| Crystal | Symmetry | Case | Functional | Remark | Result |
|---|---|---|---|---|---|
| the gas-phase ion-pair formation e⁻ + Ta(NtBu)(NEt2) → Ta(NtBu)⁻ + NEt2⁺ (rearranged) + e⁻ | - | - | ωB97M-V//ωB97X-D3(BJ) | not checked against measurements | thermochemical threshold energy at 0 K 8.35 eV |
| C | Fd-3m | Y on C's site, in its lowest form at each charge | r²SCAN | the spin is unsure | relaxation volume (charge +1, Fermi level at the valence band top) 17.2 Å³; relaxation volume (charge +1, Fermi level at the conduction band bottom) 18.0 Å³; slope of the formation energy with tensile biaxial strain in the (001) plane (charge +1, Fermi level at the valence band top, minimum over orientations) -882 meV/%; slope of the formation energy with tensile biaxial strain in the (001) plane (charge +1, Fermi level at the valence band top, maximum over orientations) -857 meV/%; slope of the formation energy with tensile strain under uniaxial stress along [110] (charge +1, Fermi level at the valence band top, minimum over orientations) -585 meV/%; slope of the formation energy with tensile strain under uniaxial stress along [110] (charge +1, Fermi level at the valence band top, maximum over orientations) -286 meV/% |
| the reaction CH3C(C)CHC(C)CH* + O* → CH3C(C)CHC(C)C* + OH* on Ru(0001) | - | - | rev-vdW-DF2 | this method missed its lab check | activation barrier from the separately adsorbed reactants 1.74 eV |
| amorphous In-Zn oxide (In:Zn = 2:1) | - | O atom (bonded to 3 In and 1 Zn at 1.96 to 2.56 Å), defect-free, quenched sample 2 | HSE06 on r²SCAN geometries | such values missed their lab check; a learned potential made the glass | quadrupole coupling C_Q of ¹⁷O 2.47 MHz |